Calculated properties

Crystal & Space group & Case & Theory & Result \\
\hline
CaBaHfZrO6 & Pm & +2% uniaxial strain along [100] & PBEsol & computed minimum direct energy gap 3.723 eV \\
wurtzite indium antimonide & - & biaxial ε$_∥$ = +3.6%, (11-20) plane & PBE & lowest optical phonon frequency at Γ (imaginary shown as negative) 33.37 cm-1 \\
Pb2ZrTiO6 & I4mm & - & PBE & unit cell dimension a 5.624 Å; cell parameter along the c axis 9.206 Å; calculated density 7.409 g cm⁻³; average nearest-neighbor distance ⟨d$_{NN}$⟩ 2.033 Å \\
CoPdGeSi & P4mm & - & LDA & N(E) within ~0.2 eV of E$_F$ 0.556 states/eV per atom; average Fermi velocity 3.341 10⁵ m/s \\